CdCu₂GeSSe₃ (space group Cm, no. 8) by AMSET without the carriers' screening of phonons (r2SCAN's bands fitted to HSE06's, with spin-orbit coupling) → mobility of electrons at 300 K by AMSET 951 cm²/(V s), peak power factor with electrons at 300 K by AMSET 6.2 μW/(cm K²), Seebeck coefficient with 10¹⁹ electrons per cm³ at 300 K by AMSET -86 μV/K, peak figure of merit with electrons at 300 K for an assumed lattice 0.16, mobility of electrons at 300 K by AMSET along the second-best axis 892 cm²/(V s), rate at which polar phonons scatter electrons in the pure crystal at 300 K 13.6 per ps
AlAs₂Na₃ (space group Ibam, no. 72), temperature: 300, carriers: electrons, doping: 19 by AMSET in r2SCAN → mobility of electrons at 300 K by AMSET 122 cm²/(V s), Seebeck coefficient with 10¹⁹ electrons per cm³ at 300 K by AMSET -141 μV/K, peak power factor with electrons at 300 K by AMSET 16.0 μW/(cm K²)
GaInTe₄Zn (space group I-4, no. 82) by AMSET without the carriers' screening of phonons (r2SCAN's bands fitted to HSE06's, with spin-orbit coupling) → mobility of electrons at 300 K by AMSET 162 cm²/(V s), peak power factor with electrons at 300 K by AMSET 15.9 μW/(cm K²), Seebeck coefficient with 10¹⁹ electrons per cm³ at 300 K by AMSET -267 μV/K, peak figure of merit with electrons at 300 K for an assumed lattice 0.37, mobility of electrons at 300 K by AMSET along the second-best axis 181 cm²/(V s), rate at which polar phonons scatter electrons in the pure crystal at 300 K 29.1 per ps
Cu₂MgSnTe₄ (space group I-42m, no. 121) by AMSET without the carriers' screening of phonons (r2SCAN's bands fitted to HSE06's, with spin-orbit coupling) → mobility of electrons at 300 K by AMSET 662 cm²/(V s), peak power factor with electrons at 300 K by AMSET 18.0 μW/(cm K²), Seebeck coefficient with 10¹⁹ electrons per cm³ at 300 K by AMSET -199 μV/K, peak figure of merit with electrons at 300 K for an assumed lattice 0.42, mobility of electrons at 300 K by AMSET along the second-best axis 653 cm²/(V s), rate at which polar phonons scatter electrons in the pure crystal at 300 K 9.8 per ps
Al₂Se₄Te (space group I4/m, no. 87) by AMSET without the carriers' screening of phonons (r2SCAN's bands fitted to HSE06's, with spin-orbit coupling) → mobility of electrons at 300 K by AMSET 26 cm²/(V s), peak power factor with electrons at 300 K by AMSET 7.2 μW/(cm K²), Seebeck coefficient with 10¹⁹ electrons per cm³ at 300 K by AMSET -261 μV/K, peak figure of merit with electrons at 300 K for an assumed lattice 0.14, mobility of electrons at 300 K by AMSET along the second-best axis 30 cm²/(V s), rate at which polar phonons scatter electrons in the pure crystal at 300 K 74.7 per ps
In₂Se₄Te (space group C2/m, no. 12), temperature: 300, bands: hse06, carriers: electrons, doping: 19 by AMSET without the carriers' screening of phonons (r2SCAN's bands fitted to HSE06's, with spin-orbit coupling) → mobility of electrons at 300 K by AMSET 65 cm²/(V s), mobility of electrons at 300 K by AMSET along the second-best axis 44 cm²/(V s), share of polar phonons in the pure crystal's scattering of electrons at 300 K 98 %, rate at which polar phonons scatter electrons in the pure crystal at 300 K 105.9 per ps, mobility with 10¹⁹ electrons per cm³ at 300 K by AMSET 52 cm²/(V s), conductivity with 10¹⁹ electrons per cm³ at 300 K by AMSET 84 S/cm
ordered InSe₀.₇₅S₀.₂₅ (space group Cm, no. 8), temperature: 300, bands: hse06, carriers: electrons, doping: 19 by AMSET without the carriers' screening of phonons (r2SCAN's bands fitted to HSE06's, with spin-orbit coupling) → mobility of electrons at 300 K by AMSET 489 cm²/(V s), mobility of electrons at 300 K by AMSET along the second-best axis 448 cm²/(V s), share of polar phonons in the pure crystal's scattering of electrons at 300 K 97 %, rate at which polar phonons scatter electrons in the pure crystal at 300 K 23.4 per ps, mobility with 10¹⁹ electrons per cm³ at 300 K by AMSET 227 cm²/(V s), conductivity with 10¹⁹ electrons per cm³ at 300 K by AMSET 363 S/cm
ordered Mg₂Ge₀.₅Si₀.₅ (space group R-3m, no. 166), temperature: 300, bands: hse06, carriers: electrons, doping: 19 by AMSET (r2SCAN's bands fitted to HSE06's, with spin-orbit coupling) → mobility of electrons at 300 K by AMSET 411 cm²/(V s), mobility of electrons at 300 K by AMSET along the second-best axis 410 cm²/(V s), share of polar phonons in the pure crystal's scattering of electrons at 300 K 94 %, rate at which polar phonons scatter electrons in the pure crystal at 300 K 15.4 per ps, mobility with 10¹⁹ electrons per cm³ at 300 K by AMSET 347 cm²/(V s), conductivity with 10¹⁹ electrons per cm³ at 300 K by AMSET 556 S/cm
ordered Mg₀.₇₅Cd₀.₂₅Te (space group P-4m2, no. 115) by AMSET (r2SCAN's bands fitted to HSE06's, with spin-orbit coupling) → mobility of electrons at 300 K by AMSET 243 cm²/(V s), peak power factor with electrons at 300 K by AMSET 5.3 μW/(cm K²), Seebeck coefficient with 10¹⁹ electrons per cm³ at 300 K by AMSET -116 μV/K, peak figure of merit with electrons at 300 K for an assumed lattice 0.14, mobility of electrons at 300 K by AMSET along the second-best axis 248 cm²/(V s), rate at which polar phonons scatter electrons in the pure crystal at 300 K 38.3 per ps
defect chalcopyrite HgIn₂Te₄ by AMSET without the carriers' screening of phonons (r2SCAN's bands fitted to HSE06's, with spin-orbit coupling) → mobility of electrons at 300 K by AMSET 532 cm²/(V s), peak power factor with electrons at 300 K by AMSET 3.6 μW/(cm K²), Seebeck coefficient with 10¹⁹ electrons per cm³ at 300 K by AMSET -80 μV/K, peak figure of merit with electrons at 300 K for an assumed lattice 0.10, mobility of electrons at 300 K by AMSET along the second-best axis 590 cm²/(V s), rate at which polar phonons scatter electrons in the pure crystal at 300 K 27.6 per ps; vs measured: electron mobility = 200 cm²/(V s) (defect chalcopyrite, 298 K)
BaCdO2 (space group Pnma), temperature: 300, carriers: electrons, doping: 19 by AMSET in r2SCAN with spin-orbit coupling → mobility of electrons at 300 K by AMSET 92 cm²/(V s), Seebeck coefficient with 10¹⁹ electrons per cm³ at 300 K by AMSET -134 μV/K, peak power factor with electrons at 300 K by AMSET 3.4 μW/(cm K²)
Ag2ZnSiTe4 (space group I-4) by AMSET without the carriers' screening of phonons (r2SCAN's bands fitted to HSE06's, with spin-orbit coupling) → mobility of electrons at 300 K by AMSET 333 cm²/(V s), peak power factor with electrons at 300 K by AMSET 11.3 μW/(cm K²), Seebeck coefficient with 10¹⁹ electrons per cm³ at 300 K by AMSET -204 μV/K, peak figure of merit with electrons at 300 K for an assumed lattice 0.28, mobility of electrons at 300 K by AMSET along the second-best axis 338 cm²/(V s), rate at which polar phonons scatter electrons in the pure crystal at 300 K 18.0 per ps